Computed values

[GGA-PBEsol] Cu₄NiCo₂ in #1: ΔH_f = 0.11 eV/atom
[HSE] Al₅CuNi₂ in #44, with the lattice vectors of Ni₂AgAl₅: electronic density of states near the Fermi level (within about 0.2 eV) = 0.319 states/eV per atom